DFT-LDA run on PdNiSi2 in Pmn2_1, no. 31 (remark: doubtful) finished: density of states N(E) averaged over approximately EF ± 0.2 eV = 0.240 states/eV per atom
DFT (PBEsol) run on TiSiC2 in P3m1, no. 156, +1.6% biaxial strain in the (0001) plane, other dimensions held finished: calculated band-gap energy = 0.8 eV
TPSS run on ordered PbS0.5Se0.5 in P4/mmm, no. 123, +2% uniaxial strain along [001] finished: atomic volume = 29 A^3/atom
mBJ run on ordered Hg0.25Zn0.75Te in Amm2, no. 38, -3% uniaxial strain along [010] finished: calculated band-gap energy = 1.4 eV